Simulation summary

1. bixbyite In2O3 (space group Ia-3, cubic), tin substitutional on indium adjacent to a vacancy on the indium sublattice, charge -1, spin 1/2, on the In site with 6 O at a mean 2.18 Å and the In site with 6 O at a mean 2.19 Å, about C1 symmetry, nucleus: O with 3 In at 2.10 to 2.13 Å, 3.04 Å from the atom with the most spin: HSE06 (remark: this charge is never the stable one) p-projected spin magnetization within the atom's PAW sphere 0.035 electrons
2. H_i near the SiO2/Si-strained Si0.75Ge0.25(110) interface, 0.6 Å into the Si0.75Ge0.25 from interface 2, bonded to 1 O at charge +1, bonded to 1 Si at charge -1: HSE06 (remark: one site in one model; its depth differs with its charge; this method missed its lab check; includes rebonding) ΔQ = (Σ m_i ΔR_i²)^½ between charge states +1 and -1 6.2 amu^½ Å
3. second intermediate (IM2) in Si-N bond cleavage by H3PO4(aq) in silicon nitride modeled as the cluster Si(NH2)3-NHSi(OH)3, 3 further explicit waters, etchant at 1 mol/L, associative path; at this point: adduct: ωB97M-V/SMD//B3LYP-D4 Wiberg bond order between the central Si and the leaving N 0.45, IAO net charge q(Si) of the central atom 1.76 e, leaving-nitrogen IAO charge -0.96 e, new-bond Si–O Wiberg index 0.72
4. diamond cubic Si (space group Fd-3m, cubic), substitutional antimony impurity adjacent to a substitutional tellurium impurity, charge +1, atom: Sb with 3 Si at 2.55 Å and 1 Te at 3.27 Å, part of the defect: HSE06 ΔSCF on r2SCAN geometries (remark: such values missed their lab check, which had only other elements; one k-point can split like atoms by about 0.3 eV) ΔE_B(Sb 3d) relative to Sb_Si (q = +1) -0.93 eV
5. orthorhombic Ti7Br16 (space group Pnnm, orthorhombic): RPBE//rev-vdW-DF2 (remark: not checked against measurements; has imaginary modes; open d shells are described poorly without a U) harmonic ΔG of formation from Ti(s) + Br2(g) at 200 °C and 1 bar Br2 -0.814 eV atom⁻¹, harmonic ΔG of formation from Ti(s) + Br2(g) at 300 °C and 1 bar Br2 -0.757 eV atom⁻¹, harmonic ΔG of formation from Ti(s) + Br2(g) at 400 °C and 1 bar Br2 -0.700 eV atom⁻¹
6. amorphous In-Ga-Zn oxide (In:Ga:Zn = 2:1:1), O atom (bonded to 3 In and 1 Zn at 2.01 to 2.21 Å), defect-free, quenched sample 3: r2SCAN with semicore states (remark: such values missed their lab check; a learned potential made the glass) oxygen-17 quadrupolar coupling C_Q 4.27 MHz
7. amorphous multicomponent oxide with In, Ga and Zn cations in a mole ratio of 1:1:2, In atom (neighbours O at 2.06, 2.12, 2.14 and 2.37 Å; nearest metal Zn at 2.80 Å; 1.93 Å from the defect) with the most spin in its sphere at an O vacancy holding one H (charge 0; as H on metal; the missing O was bonded to 2 Ga and 1 Zn; nearest metals In at 1.9 Å, Zn at 2.2 Å, Ga at 2.7 Å, In at 3.0 Å and Ga at 3.1 Å): LAK on r2SCAN geometries (remark: not checked against measurements; a learned potential made the glass; it may ionize in a larger cell; the isotropic part lacks core polarization; this form is never the stable one in HSE06) ¹¹⁵In isotropic hyperfine coupling constant 4163 MHz, smallest-magnitude principal value of the ¹¹⁵In hyperfine tensor 4076 MHz, principal hyperfine parameter A_ii of ¹¹⁵In (second largest in magnitude) 4083 MHz, ¹¹⁵In hyperfine interaction along the principal axis of strongest coupling 4331 MHz
8. interstitial C near the interfaces of SiO2 on 4H-SiC(0001) and (000-1), 1.0 Å into the amorphous SiO2 from interface 1, the Si face, (0001), of 4H-SiC against SiO2, bonded to 1 H + 1 O + 1 Si at charge +2, bonded to 1 O + 3 Si at charge -2: HSE06 (remark: one site in one model; one charge is only metastable; the defect moves or rebonds away from this site; this method missed its lab check; includes rebonding) E_opt(+1 → 0) above E_V of 4H-SiC 2.03 eV, E_relax after vertical transition (+1 → 0) 2.15 eV, ΔQ = (Σ m_i ΔR_i²)^½ between charge states +1 and 0 3.8 amu^½ Å
9. otherwise H-covered Ge(001)-2×1, with one C atom as the first atom's partner in its dimer, reaction Cl* + H* → HCl(g) (recombinative desorption) at neighbouring atoms of two dimers in one row (Ge-Cl and Ge-H), 2.56 nm² cell: rev-vdW-DF2//r2SCAN+rVV10 (remark: not checked against measurements) E_rxn to fully separated products 1.95 eV
10. amorphous In-Ga oxide (In:Ga = 1:1), O atom (of a hydroxyl; neighbours In at 2.18 Å (which has 6 O), In at 2.19 Å (6 O); H at 0.981 Å; 0.98 Å from the defect) at interstitial H (charge +1; as a hydroxyl; nearest metals In at 2.7 Å, In at 2.7 Å, In at 2.7 Å, Ga at 3.0 Å and In at 3.3 Å), 1 eV broadening, energy scale calibrated to ZnO's measured peak: LAK with a full core hole on r2SCAN geometries (remark: not checked against measurements; a learned potential made the glass) maximum cross-section σ_max of the 1st of 3 O K-edge absorption peaks 0.81 Mb, X-ray absorption cross-section σ at the 2nd of 3 O K-edge peaks 1.04 Mb, oxygen K-edge X-ray absorption cross section at peak 3 of 3 1.15 Mb
11. gas-phase reaction HfF4 + H2S → HfF3(SH) + HF: transition-state theory on PBE0-D3(BJ) (remark: not checked against measurements; the saddle lies below the separated products; the barrier from the reactants' complex may be much higher) log10 of the pseudo-first-order rate constant in s⁻¹ at 100 Pa of co-reactant and 200 °C -1.7, log10 of the pseudo-first-order rate constant in s⁻¹ at 100 Pa of co-reactant and 300 °C -0.8, log10 of the pseudo-first-order rate constant in s⁻¹ at 100 Pa of co-reactant and 400 °C -0.2
12. amorphous multicomponent oxide with In, Ga and Zn cations in a mole ratio of 2:1:2, O atom (bonded to 1 In, 1 Ga and 1 Zn; 2.47 Å from the defect) at an O vacancy (charge 0; the missing O was bonded to 2 In and 2 Zn; nearest metals Zn at 1.8 Å, In at 1.9 Å, Zn at 2.2 Å, In at 2.5 Å and In at 2.9 Å): r2SCAN (remark: not checked against measurements; a learned potential made the glass; it may ionize in a larger cell; with the core hole its sign may differ) ΔE_B(O 1s, initial state) with respect to the pristine-film O average -0.13 eV, initial-state chemical shift of the O 1s XPS binding energy from the same atom's defect-free value 0.18 eV